Compound	Case	Functional	Remark	Result
bare TiN(100) surface	reaction [C4H10N]* + MoO2Cl2 → Cl* + [C4H10N]MoO2Cl* at a full inhibitor layer of butylamine (bound by BuNH2 → C4H10N* + ½ H2; 5.6 per nm²), cell footprint 1.78 nm², gas pressure set to 10 Pa	transition-state theory on r2SCAN+rVV10	not checked against measurements; from a constrained structure, not a true saddle; the top may be a constrained point on the way into the layer; with estimated vibrations	Arrhenius activation energy of the reaction from the adsorbed state at 400 °C 0.21 eV; base-10 logarithm of the Arrhenius A factor for reaction from the adsorbed precursor state in s⁻¹ at 400 °C 12.2; lg(k/s⁻¹) for the reaction starting from the adsorbed state, 400 °C 10.6; lg(k$_{rev}$/s⁻¹), T = 400 °C -11.4; log10 of the reaction probability at 400 °C -2.1
bare amorphous Al$_{2}$O$_{3}$ surface	reaction SiMe3(NMe2) → SiMe3* + NMe2* (SiMe3(NMe2) = (dimethylamino)trimethylsilane), cell footprint 1.11 nm², gas pressure set to 10 Pa	transition-state theory on ωB97M-V//r2SCAN+rVV10	r2SCAN+rVV10 missed its lab check on sticking probabilities; one patch of a glass that a learned potential made	Arrhenius activation energy of the reaction from the adsorbed state at 250 °C 0.41 eV; lg(k/s⁻¹) for the reaction starting from the adsorbed state, 250 °C 8.1; lg(k$_{rev}$/s⁻¹), T = 250 °C 4.4; log10 of the forward rate per site in s⁻¹ at 250 °C, ignoring the reverse reaction 4.3